Computed values

An O atom (bonded to 1 In and 2 Ga; 3.25 Å from the defect) at interstitial H (charge -1; as a hydroxyl; nearest metals Zn at 2.5 Å, In at 2.7 Å, In at 2.7 Å, In at 2.9 Å and Ga at 3.1 Å) in amorphous In-Ga-Zn-O (In:Ga:Zn = 4:2:3) was studied in DFT (r2SCAN) (remark: not checked against measurements; a learned potential made the glass; it may ionize in a larger cell; metals trap two of the electrons, and in HSE06 such forms are almost never as stable as charge +1; without the cell's charged background, about 0.2 eV higher per unit of positive charge; with the core hole its sign may differ), where its initial-state O 1s core-level binding energy shift relative to the O average in the defect-free film equals 0.48 eV and its initial-state contribution to the O 1s binding energy shift, referenced to the same atom with no defect present equals 0.25 eV. An O atom (bonded to 4 In; 2.54 Å from the defect) at an O vacancy (charge 0; the missing O was bonded to 4 In; nearest metals In at 1.6 Å, In at 1.8 Å, In at 2.2 Å, In at 2.5 Å and In at 3.6 Å) in In2O3 with an amorphous structure was studied in DFT (r2SCAN) (remark: not checked against measurements; a learned potential made the glass; with the core hole its sign may differ), where its initial-state O 1s core-level binding energy shift relative to the O average in the defect-free film equals 0.44 eV and its initial-state contribution to the O 1s binding energy shift, referenced to the same atom with no defect present equals 0.19 eV. Within DFT (r2SCAN), an O atom (bonded to 3 In and 1 Zn; 3.66 Å from the defect) at interstitial H (charge -1; as H on metal; nearest metals Zn at 1.6 Å, In at 1.9 Å, In at 2.9 Å, Zn at 3.1 Å and In at 3.5 Å) in a-In-Zn-O (cation ratio In:Zn = 5:1) (remark: not checked against measurements; a learned potential made the glass; usually not the lowest form at this charge; without the cell's charged background, about 0.2 eV higher per unit of positive charge; with the core hole its sign may differ) is found to have an initial-state O 1s core-level binding energy shift relative to the O average in the defect-free film of 0.22 eV and an initial-state contribution to the O 1s binding energy shift, referenced to the same atom with no defect present of 0.10 eV. An O atom (bonded to 2 Ga and 1 Zn; 2.68 Å from the defect) at an O vacancy (charge 0; the missing O was bonded to 1 In and 2 Ga; nearest metals Ga at 1.4 Å, In at 1.7 Å, Ga at 2.9 Å, Zn at 3.3 Å and Ga at 3.4 Å) in amorphous In-Ga-Zn-O (In:Ga:Zn = 1:2:1) was studied in DFT (r2SCAN) (remark: not checked against measurements; a learned potential made the glass; with the core hole its sign may differ), where its initial-state O 1s core-level binding energy shift relative to the O average in the defect-free film equals 0.26 eV and its initial-state contribution to the O 1s binding energy shift, referenced to the same atom with no defect present equals 0.13 eV. An O atom (neighbours Ga at 1.91 Å (which has 4 O), Zn at 2.01 Å (4 O), In at 2.26 Å (5 O), In at 2.28 Å (5 O); 2.14 Å from the defect) at an O vacancy (charge +2; the missing O was bonded to 1 In, 1 Ga and 2 Zn; nearest metals Zn at 2.0 Å, Ga at 2.1 Å, In at 2.3 Å, Zn at 2.8 Å and Zn at 3.0 Å) in amorphous In-Ga-Zn-O (In:Ga:Zn = 5:1:6) was studied in DFT (r2SCAN) (remark: not checked against measurements; a learned potential made the glass; without the cell's charged background, about 0.2 eV higher per unit of positive charge; with the core hole its sign may differ), where its initial-state O 1s core-level binding energy shift relative to the O average in the defect-free film equals 1.33 eV and its initial-state contribution to the O 1s binding energy shift, referenced to the same atom with no defect present equals 1.24 eV. An O atom (bonded to 2 In and 2 Ga; 3.84 Å from the defect) at interstitial H (charge -1; as a hydroxyl; nearest metals Ga at 2.3 Å, In at 2.6 Å, Ga at 2.7 Å, In at 3.0 Å and Ga at 3.5 Å) in amorphous In-Ga oxide (In:Ga = 2:1) was studied in DFT (r2SCAN) (remark: not checked against measurements; a learned potential made the glass; it may ionize in a larger cell; metals trap two of the electrons, and in HSE06 such forms are almost never as stable as charge +1; includes a lasting rearrangement of the glass; without the cell's charged background, about 0.2 eV higher per unit of positive charge; with the core hole its sign may differ), where its initial-state O 1s core-level binding energy shift relative to the O average in the defect-free film equals 0.60 eV and its initial-state contribution to the O 1s binding energy shift, referenced to the same atom with no defect present equals -0.13 eV. Within DFT (r2SCAN), an O atom (bonded to 2 Ga and 1 Zn; 2.79 Å from the defect) at interstitial H (charge +1; as a hydroxyl; nearest metals Ga at 2.4 Å, In at 2.6 Å, Zn at 2.6 Å, Ga at 2.8 Å and In at 3.1 Å) in amorphous In-Ga-Zn-O (In:Ga:Zn = 3:2:1) (remark: not checked against measurements; a learned potential made the glass; without the cell's charged background, about 0.2 eV higher per unit of positive charge; with the core hole its sign may differ) is found to have an initial-state O 1s core-level binding energy shift relative to the O average in the defect-free film of -0.32 eV and an initial-state contribution to the O 1s binding energy shift, referenced to the same atom with no defect present of 0.10 eV. Within DFT (r2SCAN), an O atom (bonded to 2 In and 1 Ga; 2.82 Å from the defect) at an O vacancy holding one H (charge +1; as H on metal; the missing O was bonded to 4 In; nearest metals In at 2.0 Å, In at 2.3 Å, In at 2.6 Å, In at 2.6 Å and In at 3.5 Å) in amorphous In-Ga-Zn-O (In:Ga:Zn = 4:1:1) (remark: not checked against measurements; a learned potential made the glass; without the cell's charged background, about 0.2 eV higher per unit of positive charge; with the core hole its sign may differ) is found to have an initial-state O 1s core-level binding energy shift relative to the O average in the defect-free film of -0.03 eV and an initial-state contribution to the O 1s binding energy shift, referenced to the same atom with no defect present of -0.01 eV. Within DFT (r2SCAN), an O atom (bonded to 1 In, 1 Ga and 2 Zn; 3.47 Å from the defect) at an O vacancy holding one H (charge +1; as H on metal; the missing O was bonded to 2 In, 1 Ga and 1 Zn; nearest metals In at 1.8 Å, Zn at 2.2 Å, Ga at 2.2 Å, In at 2.5 Å and Zn at 3.4 Å) in amorphous In-Ga-Zn-O (In:Ga:Zn = 1:3:6) (remark: not checked against measurements; a learned potential made the glass; includes a lasting rearrangement of the glass; without the cell's charged background, about 0.2 eV higher per unit of positive charge; with the core hole its sign may differ) is found to have an initial-state O 1s core-level binding energy shift relative to the O average in the defect-free film of -0.05 eV and an initial-state contribution to the O 1s binding energy shift, referenced to the same atom with no defect present of 0.11 eV. An O atom (bonded to 2 Ga and 1 Zn; 2.71 Å from the defect) at an O vacancy holding two H (charge 0; as two H on metals; the missing O was bonded to 2 Ga and 1 Zn; nearest metals Ga at 1.7 Å, Ga at 1.9 Å, Zn at 3.4 Å, In at 3.9 Å and Ga at 4.1 Å) in underdense amorphous InGaZnO4 of density 5.24 g/cm³ was studied in DFT (r2SCAN) (remark: not checked against measurements; a learned potential made the glass; with the core hole its sign may differ), where its initial-state O 1s core-level binding energy shift relative to the O average in the defect-free film equals 0.24 eV and its initial-state contribution to the O 1s binding energy shift, referenced to the same atom with no defect present equals 0.14 eV. Within DFT (r2SCAN), an O atom (bonded to 3 In and 1 Zn; 3.47 Å from the defect) at interstitial H (charge +1; as a hydroxyl; nearest metals Zn at 2.4 Å, In at 2.7 Å, In at 2.9 Å, In at 2.9 Å and In at 2.9 Å) in amorphous In-Ga-Zn oxide (In:Ga:Zn = 5:1:3) (remark: not checked against measurements; a learned potential made the glass; includes a lasting rearrangement of the glass; without the cell's charged background, about 0.2 eV higher per unit of positive charge; with the core hole its sign may differ) is found to have an initial-state O 1s core-level binding energy shift relative to the O average in the defect-free film of 0.18 eV and an initial-state contribution to the O 1s binding energy shift, referenced to the same atom with no defect present of 0.09 eV. An O atom (bonded to 1 In, 1 Ga and 1 Zn; 2.91 Å from the defect) at interstitial H (charge -1; as a hydroxyl; nearest metals Zn at 2.6 Å, Zn at 2.6 Å, Ga at 2.6 Å, Ga at 2.6 Å and In at 2.9 Å) in amorphous In-Ga-Zn-O (In:Ga:Zn = 1:1:2) was studied in DFT (r2SCAN) (remark: not checked against measurements; a learned potential made the glass; metals trap two of the electrons, and in HSE06 such forms are almost never as stable as charge +1; includes a lasting rearrangement of the glass; without the cell's charged background, about 0.2 eV higher per unit of positive charge; with the core hole its sign may differ), where its initial-state O 1s core-level binding energy shift relative to the O average in the defect-free film equals -0.22 eV and its initial-state contribution to the O 1s binding energy shift, referenced to the same atom with no defect present equals -0.57 eV.